Computed values

a calculation of effective masses (r2SCAN on HSE06+D3's structure, without spin-orbit coupling) run on CaMgZnBi2 [P3m1] finished: hole effective mass in the lightest direction = 0.24 m_0, m_h* along the heaviest direction = 0.49 m_0, density of states effective mass of holes m_dh = 0.51 m_0, splitting between the top two valence bands at the VBM = 0.00 eV, closest approach in energy of the top valence band to the next lower band around the VBM = 0.00 eV